Simulation summary

## dissociation of adsorbed SiClI$_{2}$ into SiI$_{2}$* and Cl* on Si-terminated t-WSi$_{2}$(112) (tetragonal)
rev-vdW-DF2 results
remark: this method missed its lab check; no saddle was found on the path
maximum energy along the proposed reaction path, relative to the adsorbed reactant: 0.15 eV

## the aqueous cleavage of the Si-Sn bond of SiH3-SnH3 (a cluster model of SiGeSn) by HF, 3 further explicit waters, etchant at 1 mol/L, associative path
DLPNO-CCSD(T)/CBS//B3LYP-D4 plus ωB97M-V/SMD solvation results
remark: this method missed its lab check; the change with temperature is unreliable; rough, as its top isn't a saddle
per-bond log10 TST rate (rate in s⁻¹) for 1 M etchant at T = 80 °C: -0.6

## a-InGaZnO$_{4}$ obtained at a quenching rate of 270 K ps⁻¹, O atom (bonded to 3 Ga and 1 Zn at 1.91 to 2.12 Å), sample 8, generated by quenching, no defect introduced
LAK on r²SCAN geometries results
remark: such values missed their lab check; a learned potential made the glass
¹⁷O quadrupolar coupling constant C_Q: -3.12 MHz

## polar orthorhombic (Pca21) Hf$_{0.5}$Zr$_{0.5}$O$_{2}$ with Y on 6.25% of the cation sites and compensating vacancies on 1.56% of the O sites, lattice-matched to the polar phase's (111) plane under -2% biaxial strain, own minimum-energy orientation, cation disorder from a single Hf$_{15}$Zr$_{15}$Y$_{2}$O$_{63}$ SQS
DFT-LDA results
remark: not checked against measurements
ΔE vs. polar Pca21 film: -0.6 meV per formula unit